orthorhombic SrMgF4 (strontium magnesium fluoride) [Cmc21, orthorhombic], Li on the Sr site; r2SCAN with HSE06 band edges (remark: further charges may be stable); transition level above valence band (0/-1): 2.70 eV; transition level below conduction band (0/-1): 6.42 eV
orthorhombic MnCo3Ga2 [Cmmm, orthorhombic], (110) face, outermost layer a half-occupied layer of Mn, subsurface Co; r2SCAN; tensile surface stress averaged over directions: 1.2 N/m
cubic AgInCr4Se8 [F-43m, cubic], (110) face, outermost layer a half-occupied layer of Se, subsurface Cr and, on the other side, outermost layer a half-occupied layer of Se, subsurface AgInCr2Se4; r2SCAN; mean surface energy: 0.80 J/m²; mean tensile surface stress averaged over directions: -0.2 N/m
cubic In7AlP8 [F-43m, cubic], C on the P site, 16e site, x = 0.88, y = 0.88, z = 0.88, in the growth limit that most favours the defect; r2SCAN+rVV10 with HSE06 band edges; formation energy with Fermi level at valence band top (charge 0): 2.97 eV; formation energy with Fermi level at valence band top (charge -1): 3.03 eV